Calculated properties

MgHgF6 [R-3] by r²SCAN shifted to the HSE06 gap => real part of the refractive index at 589 nm with the electric field perpendicular to c 2.13, refractive index n in the crystallographic c direction at λ = 589 nm 2.19